{"formula": "Cs2CaZn2Se4", "sg": "No. 12", "xc": "vdW-DF-C09", "formation energy from the elements [eV/atom]": -1.34}
{"formula": "In10Sn4Bi", "sg": "No. 87", "xc": "r2SCAN meta-GGA", "formation energy from the elements [eV/atom]": 0.07}